Calculated properties

MACE-MPA-0 (machine-learned potential) predicts that IrMo4RhTaW (Pmm2, No. 25) has a volume of 15.6 Å^3/atom. r2SCAN predicts that AuIn4Y5 (P4/mmm, No. 123) has a volume of 25.8 Å^3/atom. HSE06 predicts that As2CMn6 (P-31m, No. 162) (10 GPa) (remark: doubtful) has a volume of 14.6 Å^3/atom. PET-OMat-S (machine-learned potential) predicts that BaCdLa2S5 (I4/mcm, No. 140) has a volume of 25.9 Å^3/atom. PBE+U gives Ba3Ge4Ni2O14 (C2, No. 5) a volume of 14.9 Å^3/atom. SevenNet-l3i5 (machine-learned potential) predicts that MoSi4Ta2Ti (Pmm2, No. 25) (-1% uniaxial strain parallel to [010]) has a volume of 15.6 Å^3/atom. WC predicts that P14SnZn (Pnma, No. 62) (-3% uniaxial strain parallel to [010]) has a volume of 19.3 Å^3/atom. HSEsol gives Bi3Pd8SbSr4 (Fmm2, No. 42) (biaxially strained by +3% in the (010) plane) a volume of 24.6 Å^3/atom. HSE06 gives Al2Ba2InS8V (P-42m, No. 111) a volume of 27.2 Å^3/atom. MACE-MPA-0 (machine-learned potential) predicts that BiO7SbTe2 (C2/c, No. 15) has a volume of 17.4 Å^3/atom. PBEsol predicts that Ca2Ga4LaSi4Y (C2/m, No. 12) has a volume of 20.8 Å^3/atom. r2SCAN predicts that Ge2Ni2PdW (P4mm, No. 99) has a volume of 13.6 Å^3/atom.